{"compound": "Co2Ag", "space_group": "P-3m1", "system": "(10-11) face, 6.7 Å film", "method": "MACE-MPA-0 (machine-learned potential)", "surface energy [J/m2]": 1.31}
{"compound": "Zr4MnRh3", "space_group": "P4/mmm", "system": "(110) face, 9.1 Å film", "method": "DFT-PBEsol", "surface energy [J/m2]": 1.84}
{"compound": "TiVGe", "space_group": "I4/mmm", "system": "(001) face, 6.9 Å film", "method": "PBEsol+DMFT", "calculated band gap [eV]": 0.00}
{"compound": "Au2Sb", "space_group": "P63/mmc", "system": "(11-20) surface, 10.4 Å film", "method": "MS-PBEl", "remark": "doubtful: it includes the strain energy of another functional's geometry", "surface energy [J/m2]": 0.76}
{"compound": "Ti2Ir3Pt3", "space_group": "Pmmm", "system": "Vac_Ti^0 center, 32-atom cell, from the pure elements", "method": "SOGGA", "remark": "doubtful: it includes the strain energy of another functional's geometry", "defect formation energy [eV]": 5.12}
{"compound": "CaGe2P2", "space_group": "R-3m", "method": "r2SCAN+rVV10", "energy of formation [eV/atom]": -0.50}
{"compound": "YZr2Cu9", "space_group": "R-3m", "system": "Vac_Cu^0 center (site 3 of 3), 36-atom cell", "method": "DFT-HSE06", "remark": "doubtful: the average over energy may be far from the value at the Fermi level itself, and can even change the other way", "density of states within about 0.4 eV of the Fermi level [states/eV per atom]": 0.510}
{"compound": "β1-K2ThF6", "method": "DFT-r2SCAN", "calculated widest gap near the Fermi level [eV]": 7.245, "calculated gap between filled and empty levels [eV]": 7.245}
{"compound": "ErRu2Si2", "space_group": "I4/mmm", "system": "(100) face, 6.2 Å film", "method": "CHGNet 0.3.0 (machine-learned potential)", "surface energy [J/m2]": 1.14}
{"compound": "AgCu5", "space_group": "P4/mmm", "system": "(110) face, 3.7 Å film", "method": "EAM (force field)", "surface energy [J/m2]": 1.26}
{"compound": "Ru2IrCuAl2", "space_group": "P4/mmm", "system": "(110) face, 8.4 Å film", "method": "DFT-PBEsol", "density of states within about 0.2 eV of the Fermi level [states/eV per atom]": 1.004}
{"compound": "ZrTi6VN4", "space_group": "Amm2", "system": "Va_N^0 center (next to 5 Ti and 1 V), 24-atom cell", "method": "DFT-PBEsol", "density of states within about 0.4 eV of the Fermi level [states/eV per atom]": 0.662}
{"compound": "wurtzite cadmium oxide", "system": "(11-20) face, 3.6 Å film", "method": "DFT-r2SCAN", "calculated smallest direct gap [eV]": 1.654, "lab value": "CdO (Fm-3m): smallest direct gap = 2.29 eV (polycrystal, optical, degenerate n-type, annealed at 1000 C, Burstein shifted, photocurrent spectroscopy)"}
{"compound": "Ca2RhN2", "space_group": "I4/mmm", "system": "(001) face, 18.4 Å film", "method": "DFT-r2SCAN", "mean distance to the nearest neighbour [Å]": 2.102, "distance between the film's outermost nuclei [Å]": 16.02, "shortest distance between two atoms [Å]": 1.851}
{"compound": "MgRhPdZn", "space_group": "F-43m", "system": "Ca_Mg center, 1 in 8", "method": "DFT (LDA)", "remark": "doubtful", "substitution energy [eV]": 0.86}
{"compound": "Ti2Ag3", "space_group": "P4/nmm", "system": "(110) face, 9.4 Å film", "method": "DFT-r2SCAN", "net moment [μB/atom]": 0.37}